calcium bromide chloride (CaBrCl) (space group P2/m) (-2.4% equibiaxial strain in (001)) was studied in GGA-PBEsol, where its a equals 6.369 Å, its cell length b equals 4.121 Å, its c lattice constant equals 6.739 Å, its crystallographic density Dx equals 2.926 g/cm^3, its ⟨dNN⟩ equals 2.761 Å and its shortest bond length from Br to its first coordination sphere equals 2.841 Å. W2MoO9 (space group Cmmm) (-3% biaxial strain in the (010) plane) was studied in GGA-PBEsol, where its a equals 7.185 Å, its cell length b equals 12.92 Å, its c lattice constant equals 3.689 Å, its crystallographic density Dx equals 5.891 g/cm^3, its ⟨dNN⟩ equals 1.866 Å and its shortest bond length from O to its first coordination sphere equals 1.844 Å.